Relaxed structures from a DFT study of these cases:
- an N vacancy with added 2 H near the interface of Si3N4 on Si(001)
- an N vacancy near the interface of Si3N4 on Si(001)

They can include metastable forms and reference structures, such as a clean host or a free molecule. Learned potentials proposed many of the starting structures, and made any amorphous part.

A periodic cell (H20N71Si163, charge +1), relaxed in r2SCAN:
254
Lattice="11.5491 0 0 0 11.5491 0 0.5542 0.4135 28.1478" pbc="T T T"
N 6.856 3.538 0.017
N 11.399 5.04 0.103
Si 6.577 8.941 0.08
N 6.563 10.626 0.154
H 0.1 6.004 0.288
N 4.038 3.922 0.469
N 4.145 0.191 0.599
Si 9.717 0.462 0.822
Si 9.928 4.56 1.009
Si 9.728 8.463 0.984
Si 2.478 3.466 1.166
Si 5.645 3.793 1.22
Si 2.815 7.726 1.336
Si 2.533 11.513 1.267
Si 5.641 11.403 1.441
Si 5.21 7.826 1.565
Si 9.974 2.371 2.237
Si 2.127 5.666 2.355
Si 9.775 6.394 2.395
Si 5.885 5.8 2.519
Si 9.632 10.202 2.493
Si 5.994 1.913 2.583
Si 2.155 9.629 2.593
Si 2.266 1.807 2.72
Si 5.714 9.667 2.952
Si 8.036 2.159 3.732
Si 0.188 6.055 3.715
Si 0.202 2.147 3.805
Si 7.873 6.048 3.78
Si 0.095 9.879 3.782
Si 3.967 5.768 3.897
Si 7.825 9.844 3.963
Si 4.149 1.929 4.063
Si 3.834 9.73 4.234
Si 0.183 4.108 5.121
Si 7.928 4.076 5.121
Si 0.164 0.221 5.204
Si 7.893 0.268 5.231
Si 0.166 7.923 5.154
Si 7.852 7.882 5.249
Si 4.046 3.923 5.308
Si 3.947 7.695 5.327
Si 4.004 0.12 5.5
Si 9.825 4.056 6.52
Si 9.807 0.177 6.605
Si 2.063 4.028 6.568
Si 6.019 4.029 6.564
Si 2.02 7.844 6.62
Si 5.929 7.836 6.603
Si 9.807 7.854 6.558
Si 2.013 0.201 6.693
Si 6.012 0.183 6.688
Si 9.809 2.148 7.918
Si 9.809 5.944 7.936
Si 5.976 2.145 7.981
Si 2.037 2.151 7.988
Si 2.053 5.928 7.96
Si 5.966 5.929 7.96
Si 2.067 9.766 7.975
Si 5.971 9.753 7.974
Si 9.803 9.765 7.951
Si 7.908 2.147 9.317
Si 11.683 2.148 9.347
Si 4.007 2.152 9.293
Si 7.885 5.945 9.31
Si 11.708 5.927 9.33
Si 4.007 5.954 9.283
Si 7.883 9.736 9.338
Si 11.714 9.742 9.346
Si 4.019 9.772 9.302
Si 4.016 0.181 10.59
Si 7.89 0.179 10.599
Si 11.713 0.171 10.618
Si 3.997 4.069 10.675
Si 7.88 4.065 10.711
Si 11.712 4.059 10.734
Si 4.013 7.844 10.691
Si 7.871 7.816 10.734
Si 11.725 7.812 10.732
Si 2.1 0.198 11.945
Si 5.948 0.218 11.916
Si 5.913 4.084 12.035
Si 9.798 11.667 11.959
Si 2.106 4.078 12.084
Si 9.797 4.071 12.085
Si 2.113 7.826 12.104
Si 5.916 7.827 12.089
Si 9.8 7.78 12.093
Si 2.14 2.099 13.332
Si 5.883 2.125 13.299
Si 9.809 2.056 13.253
Si 9.801 9.75 13.34
Si 2.063 9.846 13.312
Si 5.976 9.864 13.268
Si 5.882 5.914 13.547
Si 2.137 5.931 13.583
Si 9.805 5.921 13.58
Si 7.857 2.018 14.51
Si 4.035 10.005 14.547
Si 11.729 2.018 14.579
Si 7.87 9.726 14.658
Si 11.707 9.776 14.708
Si 4.018 2.19 14.764
Si 7.814 5.854 14.901
Si 11.765 5.93 14.973
Si 4.02 5.927 15.091
Si 7.864 11.708 15.891
Si 7.879 3.752 16.044
Si 4.117 8.213 15.963
Si 11.634 11.725 16.014
Si 3.99 0.269 16.081
Si 11.721 3.794 16.07
Si 7.775 7.864 16.142
Si 11.842 7.977 16.242
Si 3.984 3.813 16.533
H 9.618 9.785 17.152
Si 9.677 0.686 17.279
Si 9.807 3.175 17.26
Si 9.745 8.293 17.306
Si 6.011 11.676 17.298
Si 2.361 8.677 17.392
Si 1.987 11.792 17.383
Si 5.905 8.524 17.451
Si 6.162 3.246 17.574
Si 1.803 3.32 17.71
N 6.063 10.136 18.153
N 6.247 1.545 18.337
N 2.123 10.258 18.261
N 1.626 1.65 18.475
N 2.775 7.436 18.56
N 5.66 7.378 18.74
N 9.835 4.074 18.824
H 6.398 6.684 18.822
H 6.825 10.111 18.842
N 6.638 4.339 18.907
N 1.331 4.531 18.935
H 11.583 7.207 18.926
N 4.013 5.087 19.433
Si 4.19 6.826 19.398
Si 9.932 11.14 19.384
N 11.147 9.88 19.46
Si 8.247 4.069 19.607
Si 1.361 7.353 19.551
Si 9.827 8.693 19.616
Si 11.324 4.273 19.751
Si 1.261 10.152 19.779
Si 0.762 1.391 20.02
Si 6.522 1.639 20.043
Si 5.37 4.263 20.141
N 8.757 10.061 20.11
N 10.677 0.856 20.211
Si 2.459 4.904 20.233
H 10.031 1.627 20.362
N 7.95 2.558 20.386
N 1.669 8.755 20.566
N 5.149 2.618 20.66
N 0.486 2.933 20.66
N 1.743 6.337 20.829
H 4.133 10.645 20.808
N 1.622 11.579 20.812
N 9.278 7.742 20.987
H 6.115 8.702 21.047
N 8.352 4.987 21.085
N 4.168 7.158 21.188
N 10.911 5.053 21.277
N 6.311 0.582 21.497
Si 2.594 7.719 21.535
N 5.752 5.036 21.645
H 6.572 5.633 21.634
Si 8.356 9.22 21.594
Si 9.539 6.123 21.687
N 6.627 9.239 21.744
N 3.077 4.35 21.779
N 4.087 10.636 21.831
Si 8.239 3.479 21.951
Si 11.166 3.458 22.028
Si 5.648 2.036 22.206
Si 4.305 5.7 22.204
Si 2.605 11.382 22.225
Si 5.816 10.651 22.303
N 9.738 2.67 22.368
H 6.829 2.915 22.428
H 2.796 1.634 22.453
H 11.617 8.798 22.471
H 11.002 11.628 22.813
Si 2.407 3.236 22.852
N 11.335 8.019 23.054
N 2.442 8.121 23.114
N 0.756 3.087 23.226
N 8.976 9.571 23.223
N 9.297 6.46 23.419
N 8.119 3.886 23.747
Si 9.835 8.118 23.818
N 2.128 10.866 23.813
N 10.893 11.544 23.823
N 8.209 0.988 23.942
N 5.336 1.904 23.881
Si 9.108 2.46 23.948
N 4.237 5.927 23.909
Si 1.126 7.461 23.925
N 6.114 10.806 24.031
N 1.39 5.813 24.079
H 4.485 7.94 24.189
Si 9.222 11.105 24.2
N 3.067 3.515 24.365
Si 2.707 9.243 24.358
H 0.618 5.302 24.504
Si 8.448 5.371 24.514
Si 6.6 0.84 24.553
N 4.343 8.819 24.677
Si 2.842 5.22 24.762
Si 0.789 11.565 24.791
Si 11.972 2.76 24.866
N 7.061 6.304 24.909
Si 5.519 5.629 25.025
N 10.284 2.53 25.112
Si 4.428 2.775 25.104
N 1.431 8.45 25.334
Si 5.596 9.751 25.309
N 1.305 1.503 25.532
N 10.113 8.415 25.549
N 5.227 4.121 25.778
N 11.966 4.112 25.902
N 8.806 10.84 25.876
N 9.164 4.95 26.058
N 11.905 10.722 26.153
N 6.562 1.009 26.26
Si 10.326 3.761 26.28
N 6.989 8.835 26.295
Si 11.672 9.045 26.27
N 3.908 1.727 26.352
Si 8.828 9.223 26.367
N 2.825 5.331 26.491
Si 6.774 7.071 26.466
N 4.734 10.572 26.507
N 5.199 6.502 26.57
Si 5.013 0.616 27.04
Si 2.289 1.722 26.975
H 4.071 10.001 27.016
Si 4.452 5.051 27.081
Si 8.01 11.934 27.079
Si 1.419 4.588 27.178
H 10.299 3.273 27.656
Si 8.592 5.099 27.717
N 7.78 6.59 27.726
Si 11.993 11.077 27.843
N 9.042 1.34 27.921
N 2.047 3.19 27.953
N 11.609 9.25 28.031
N 2.028 11.886 28.014
H 7.755 2.986 28.114
H 8.381 7.32 28.098
H 2.993 8.326 28.05
N 8.856 8.996 28.073

A periodic cell (H20N71Si163, net moment 1 μB), relaxed in r2SCAN:
254
Lattice="11.5491 0 0 0 11.5491 0 0.5542 0.4135 28.1478" pbc="T T T"
N 6.862 3.531 0.012
N 11.4 5.045 0.108
Si 6.56 8.949 0.05
N 6.526 10.636 0.073
H 0.175 5.966 0.374
N 4.142 0.215 0.531
N 4.051 3.869 0.451
Si 9.695 0.462 0.772
Si 9.925 4.581 1.009
Si 9.722 8.485 0.956
Si 2.485 3.437 1.156
Si 5.65 3.781 1.222
Si 2.534 11.511 1.212
Si 2.813 7.717 1.312
Si 5.629 11.413 1.384
Si 5.205 7.822 1.537
Si 9.958 2.369 2.209
Si 2.138 5.657 2.342
Si 9.772 6.418 2.382
Si 5.886 5.8 2.506
Si 9.634 10.218 2.467
Si 5.99 1.901 2.574
Si 2.157 9.631 2.555
Si 2.258 1.781 2.701
Si 5.715 9.678 2.905
Si 8.032 2.155 3.719
Si 0.192 6.051 3.699
Si 0.192 2.138 3.78
Si 7.872 6.052 3.769
Si 0.1 9.881 3.757
Si 3.97 5.768 3.889
Si 7.823 9.85 3.932
Si 4.139 1.921 4.047
Si 3.837 9.729 4.2
Si 0.181 4.101 5.104
Si 7.929 4.075 5.111
Si 0.17 7.924 5.14
Si 0.161 0.216 5.192
Si 7.893 0.264 5.22
Si 7.849 7.891 5.235
Si 4.044 3.918 5.298
Si 3.946 7.701 5.316
Si 4.003 0.111 5.484
Si 9.828 4.052 6.512
Si 9.807 7.855 6.546
Si 9.806 0.171 6.597
Si 2.06 4.022 6.563
Si 6.018 4.028 6.557
Si 2.019 7.841 6.616
Si 5.928 7.839 6.597
Si 2.012 0.192 6.683
Si 6.009 0.18 6.678
Si 9.812 2.143 7.909
Si 9.809 5.944 7.928
Si 9.8 9.763 7.944
Si 2.043 2.143 7.982
Si 5.977 2.142 7.973
Si 2.053 5.924 7.959
Si 5.965 5.928 7.954
Si 2.063 9.762 7.976
Si 5.966 9.754 7.971
Si 4.011 2.147 9.294
Si 7.911 2.145 9.31
Si 11.687 2.141 9.343
Si 4.009 5.949 9.287
Si 7.886 5.945 9.308
Si 11.706 5.926 9.333
Si 7.879 9.735 9.335
Si 11.707 9.74 9.349
Si 4.014 9.768 9.307
Si 4.016 0.179 10.598
Si 7.889 0.179 10.599
Si 11.71 0.169 10.627
Si 4.003 4.061 10.683
Si 7.882 4.06 10.711
Si 11.713 4.051 10.737
Si 4.011 7.84 10.701
Si 7.867 7.816 10.739
Si 11.719 7.813 10.743
Si 5.952 0.215 11.92
Si 2.1 0.2 11.955
Si 5.923 4.077 12.043
Si 9.792 11.67 11.968
Si 2.108 4.073 12.089
Si 9.796 4.063 12.09
Si 2.11 7.825 12.115
Si 5.916 7.822 12.102
Si 9.791 7.779 12.107
Si 5.882 2.117 13.312
Si 9.793 2.054 13.275
Si 2.078 9.85 13.323
Si 5.984 9.863 13.278
Si 2.134 2.099 13.35
Si 9.801 9.755 13.354
Si 2.132 5.925 13.591
Si 5.882 5.904 13.56
Si 9.8 5.912 13.59
Si 7.843 2 14.549
Si 11.716 2.029 14.599
Si 4.05 10.012 14.568
Si 7.872 9.729 14.683
Si 11.72 9.79 14.713
Si 4.017 2.184 14.779
Si 7.81 5.833 14.927
Si 11.758 5.93 14.986
Si 4.017 5.915 15.106
Si 4.139 8.202 15.961
Si 7.858 11.697 15.951
Si 11.653 11.734 16.03
Si 4.015 0.277 16.115
Si 7.824 3.73 16.093
Si 11.682 3.801 16.103
Si 7.794 7.856 16.154
Si 0.321 7.987 16.238
Si 3.964 3.792 16.557
H 9.637 9.81 17.152
Si 9.699 0.68 17.305
Si 9.758 3.137 17.279
Si 9.776 8.318 17.292
Si 2.008 0.265 17.401
Si 2.393 8.694 17.388
Si 6.016 11.651 17.387
Si 5.921 8.486 17.461
Si 6.112 3.168 17.639
Si 1.778 3.328 17.724
N 6.059 10.085 18.197
N 2.167 10.272 18.26
N 6.248 1.5 18.463
N 1.624 1.669 18.507
N 2.792 7.449 18.564
H 6.368 6.564 18.743
N 5.672 7.306 18.727
N 9.734 3.96 18.895
N 1.275 4.544 18.939
H 11.594 7.3 18.921
H 6.809 10.06 18.898
N 6.54 4.247 18.99
N 3.963 5.053 19.445
Si 4.191 6.786 19.393
Si 9.992 11.173 19.427
N 11.214 9.927 19.475
Si 1.373 7.422 19.551
Si 9.911 8.723 19.59
Si 8.141 4.03 19.664
Si 11.278 4.246 19.737
Si 1.339 10.211 19.801
Si 0.841 1.401 20.098
N 8.819 10.073 20.119
Si 6.344 1.591 20.217
Si 5.237 4.151 20.226
Si 2.399 4.957 20.247
N 10.736 0.847 20.328
H 10.12 1.64 20.459
N 7.717 2.587 20.65
N 1.715 8.8 20.573
N 4.937 2.521 20.725
N 0.466 2.957 20.701
N 1.714 6.401 20.821
H 4.086 9.845 20.825
N 1.761 11.608 20.827
N 9.35 7.745 20.952
H 6.243 8.496 21.003
N 8.315 5.038 21.088
N 10.897 5.101 21.224
N 4.188 7.13 21.174
N 6.039 0.394 21.451
Si 2.635 7.756 21.535
H 6.472 5.617 21.551
Si 9.551 6.144 21.636
Si 8.422 9.18 21.556
N 5.719 4.951 21.703
N 6.717 9.062 21.706
N 3.02 4.487 21.811
N 4.08 10.055 21.823
Si 8.185 3.573 21.968
Si 11.173 3.574 22.044
Si 4.734 1.447 22.108
H 2.604 2.044 22.249
Si 4.271 5.7 22.214
Si 5.768 10.395 22.22
Si 2.945 11.363 22.166
N 9.692 2.913 22.44
H 11.609 8.71 22.427
H 11.036 11.584 22.739
Si 2.327 3.345 22.842
N 11.327 7.958 23.045
N 2.437 8.055 23.129
N 9.004 9.526 23.198
N 0.676 3.258 23.291
N 9.284 6.399 23.391
N 8.194 0.901 23.803
N 5.335 1.923 23.75
N 7.85 3.763 23.751
Si 9.841 8.084 23.814
N 2.213 10.855 23.768
N 10.913 11.558 23.754
Si 9.094 2.333 23.907
N 4.202 5.952 23.923
Si 1.12 7.438 23.938
N 6.067 10.717 23.941
H 6.898 3.574 24.078
Si 9.252 11.052 24.141
N 1.344 5.801 24.163
H 4.443 7.876 24.233
Si 2.707 9.237 24.32
Si 6.537 0.783 24.382
N 3.038 3.542 24.357
Si 8.408 5.413 24.518
H 0.581 5.297 24.605
N 4.317 8.757 24.721
Si 0.851 11.546 24.706
Si 2.821 5.22 24.782
Si 11.922 2.763 24.871
N 7.018 6.305 24.877
Si 4.411 2.758 25.012
Si 5.466 5.648 25.023
N 10.215 2.494 25.104
N 1.421 8.455 25.318
Si 5.571 9.72 25.276
N 1.295 1.506 25.475
N 10.102 8.386 25.534
N 5.241 4.097 25.719
N 8.809 10.82 25.811
N 11.891 4.061 25.975
N 9.097 4.902 26.003
N 6.56 0.979 26.116
N 11.902 10.734 26.084
Si 11.671 9.058 26.238
N 3.904 1.723 26.282
Si 10.249 3.708 26.288
N 6.978 8.821 26.262
Si 8.818 9.213 26.338
N 2.822 5.298 26.509
Si 6.754 7.069 26.463
N 4.73 10.573 26.462
N 5.196 6.462 26.586
Si 2.292 1.718 26.921
Si 5.02 0.619 26.964
H 4.034 10.027 26.954
Si 7.987 11.923 26.99
Si 4.454 4.991 27.07
Si 1.403 4.563 27.196
H 10.106 3.236 27.654
Si 8.589 5.094 27.71
N 7.798 6.59 27.684
Si 11.981 11.098 27.777
N 9.012 1.312 27.863
N 2.053 3.162 27.939
H 2.986 8.31 28.027
N 8.841 9.008 28.046
N 11.589 9.281 27.988
N 2.026 11.88 27.958
H 7.758 2.976 28.105
H 8.382 7.327 28.071

A periodic cell (H20N71Si163, net moment 1 μB), relaxed in r2SCAN:
254
Lattice="11.5491 0 0 0 11.5491 0 0.5542 0.4135 28.1478" pbc="T T T"
N 6.871 3.524 0.031
Si 6.567 8.934 0.046
N 11.412 5.031 0.12
N 6.56 10.619 0.13
H 0.143 5.981 0.33
N 4.046 3.919 0.469
N 4.155 0.207 0.564
Si 9.721 0.452 0.802
Si 9.92 4.567 0.985
Si 9.722 8.47 0.971
Si 2.487 3.443 1.147
Si 5.649 3.788 1.216
Si 2.543 11.511 1.223
Si 2.814 7.713 1.324
Si 5.641 11.401 1.409
Si 5.209 7.822 1.545
Si 9.967 2.369 2.215
Si 2.129 5.651 2.344
Si 9.77 6.395 2.381
Si 5.886 5.799 2.509
Si 9.635 10.203 2.486
Si 5.992 1.904 2.575
Si 2.159 9.63 2.565
Si 2.265 1.79 2.703
Si 5.712 9.668 2.928
Si 8.035 2.154 3.722
Si 0.186 6.049 3.7
Si 0.199 2.142 3.786
Si 7.872 6.048 3.772
Si 0.1 9.875 3.766
Si 3.966 5.764 3.887
Si 7.822 9.844 3.948
Si 4.144 1.92 4.052
Si 3.833 9.727 4.214
Si 0.18 4.102 5.108
Si 7.926 4.073 5.112
Si 0.166 7.919 5.141
Si 0.162 0.217 5.191
Si 7.89 0.264 5.223
Si 7.848 7.884 5.24
Si 4.043 3.918 5.298
Si 3.944 7.694 5.314
Si 4.001 0.113 5.49
Si 9.824 4.053 6.512
Si 9.806 7.854 6.549
Si 9.806 0.172 6.597
Si 2.059 4.025 6.561
Si 6.016 4.025 6.555
Si 2.018 7.84 6.612
Si 5.925 7.835 6.595
Si 2.009 0.196 6.685
Si 6.008 0.179 6.681
Si 9.807 2.145 7.911
Si 9.807 5.943 7.931
Si 9.801 9.762 7.947
Si 2.033 2.147 7.982
Si 5.972 2.141 7.974
Si 2.05 5.926 7.956
Si 5.962 5.927 7.953
Si 5.966 9.75 7.971
Si 2.062 9.761 7.971
Si 4.003 2.15 9.289
Si 7.904 2.144 9.309
Si 11.68 2.145 9.344
Si 7.881 5.944 9.306
Si 11.706 5.927 9.332
Si 4.004 5.952 9.281
Si 7.878 9.732 9.334
Si 11.711 9.739 9.347
Si 4.013 9.769 9.301
Si 4.01 0.181 10.588
Si 7.883 0.178 10.594
Si 11.708 0.169 10.62
Si 3.993 4.065 10.674
Si 7.875 4.061 10.706
Si 11.709 4.056 10.735
Si 4.009 7.842 10.694
Si 7.866 7.813 10.735
Si 11.72 7.811 10.741
Si 2.096 0.2 11.948
Si 5.943 0.218 11.913
Si 5.91 4.079 12.034
Si 9.789 11.665 11.957
Si 2.105 4.075 12.088
Si 9.79 4.066 12.082
Si 2.112 7.826 12.114
Si 5.911 7.825 12.095
Si 9.79 7.778 12.103
Si 2.138 2.098 13.343
Si 5.877 2.12 13.303
Si 9.798 2.053 13.254
Si 9.786 9.754 13.347
Si 2.067 9.852 13.32
Si 5.971 9.868 13.271
Si 2.134 5.925 13.593
Si 5.875 5.905 13.55
Si 9.795 5.91 13.585
Si 7.849 2.013 14.518
Si 11.717 2.019 14.58
Si 4.039 10.016 14.563
Si 7.855 9.733 14.675
Si 11.701 9.783 14.702
Si 4.019 2.187 14.778
Si 7.804 5.839 14.911
Si 11.755 5.917 14.977
Si 4.02 5.915 15.104
Si 7.855 11.717 15.918
Si 4.123 8.209 15.957
Si 11.64 11.728 16.015
Si 4.011 0.277 16.115
Si 7.854 3.735 16.064
Si 11.702 3.782 16.087
Si 7.761 7.856 16.142
Si 11.829 7.977 16.222
Si 3.981 3.795 16.561
H 9.6 9.796 17.108
Si 9.687 0.687 17.285
Si 9.78 3.151 17.273
Si 9.734 8.308 17.288
Si 2.352 8.671 17.361
Si 6.029 11.696 17.37
Si 1.994 11.786 17.395
Si 5.901 8.525 17.462
Si 6.158 3.212 17.626
Si 1.79 3.288 17.721
N 6.091 10.129 18.157
N 2.124 10.231 18.223
N 6.276 1.544 18.436
N 1.625 1.629 18.496
N 2.744 7.437 18.532
H 6.348 6.661 18.804
H 11.553 7.207 18.85
N 5.639 7.39 18.756
N 9.781 3.986 18.865
N 6.625 4.342 18.921
N 1.308 4.503 18.919
H 6.83 10.099 18.87
N 3.989 5.116 19.406
Si 4.151 6.85 19.399
N 11.158 9.897 19.396
Si 9.96 11.168 19.401
Si 1.317 7.349 19.5
Si 9.846 8.722 19.592
Si 8.197 4.072 19.658
Si 11.307 4.231 19.751
Si 1.275 10.139 19.753
Si 0.816 1.363 20.09
N 8.786 10.087 20.113
Si 6.388 1.676 20.196
Si 5.332 4.298 20.157
Si 2.44 4.905 20.224
N 10.713 0.837 20.283
H 10.1 1.602 20.546
N 7.779 2.635 20.605
N 5.051 2.687 20.646
N 1.604 8.724 20.552
N 0.495 2.931 20.685
N 1.659 6.317 20.769
N 1.673 11.508 20.787
H 6.249 8.794 20.887
N 9.329 7.769 20.97
N 8.363 5.057 21.075
N 10.914 5.074 21.241
N 4.084 7.186 21.177
N 6.019 0.584 21.519
Si 2.473 7.65 21.533
N 5.747 5.107 21.63
H 6.524 5.754 21.578
H 4.09 9.196 21.622
Si 8.403 9.226 21.593
Si 9.575 6.156 21.66
N 6.687 9.222 21.704
N 3.062 4.465 21.791
N 4.107 10.175 21.885
Si 8.277 3.589 21.981
Si 11.207 3.527 22.052
H 2.335 1.91 22.178
Si 4.931 1.857 22.189
Si 4.274 5.728 22.205
Si 2.735 11.181 22.173
Si 5.758 10.573 22.261
H 3.62 0.865 22.392
N 9.757 2.762 22.357
H 11.607 8.769 22.526
Si 2.424 3.235 22.802
H 11.03 11.576 22.777
N 2.407 8.046 23.123
N 11.32 7.965 23.073
N 8.994 9.538 23.232
N 0.74 3.277 23.285
N 9.279 6.419 23.402
N 7.981 3.812 23.696
Si 9.822 8.075 23.835
N 2.111 10.761 23.795
N 10.91 11.53 23.789
N 8.234 0.933 23.86
N 5.471 2.014 23.857
Si 9.095 2.414 23.893
N 4.222 5.935 23.918
Si 1.102 7.417 23.97
N 6.096 10.794 23.995
N 1.365 5.785 24.131
H 4.471 7.885 24.249
Si 9.251 11.079 24.179
N 3.079 3.507 24.353
Si 2.695 9.192 24.353
Si 6.611 0.846 24.461
H 0.596 5.243 24.504
Si 8.385 5.329 24.469
N 4.327 8.776 24.715
Si 0.821 11.529 24.742
Si 11.956 2.765 24.848
Si 2.834 5.186 24.761
N 7.038 6.302 24.883
Si 5.495 5.633 25.023
N 10.253 2.505 25.076
Si 4.468 2.787 25.062
Si 5.577 9.754 25.277
N 1.426 8.405 25.362
N 1.304 1.489 25.484
N 10.107 8.383 25.559
N 5.231 4.131 25.79
N 8.83 10.828 25.858
N 11.92 4.062 25.961
N 9.104 4.892 26.002
N 11.907 10.709 26.125
N 6.588 0.984 26.201
N 3.927 1.722 26.305
Si 10.274 3.711 26.261
N 6.993 8.831 26.285
Si 11.673 9.032 26.265
Si 6.77 7.069 26.447
Si 8.829 9.215 26.358
N 2.816 5.316 26.498
N 4.748 10.569 26.499
N 5.196 6.505 26.578
Si 2.306 1.714 26.918
Si 5.037 0.62 26.992
H 4.052 10.018 26.984
Si 8.011 11.919 27.041
Si 4.446 5.049 27.078
Si 1.412 4.567 27.183
H 10.162 3.239 27.636
Si 8.587 5.083 27.678
N 7.789 6.578 27.695
Si 11.999 11.078 27.807
N 9.033 1.311 27.916
N 2.064 3.167 27.941
H 2.989 8.308 28.041
N 11.604 9.257 28.024
N 2.038 11.88 27.974
H 7.764 2.97 28.122
H 8.388 7.307 28.073
N 8.85 8.99 28.067
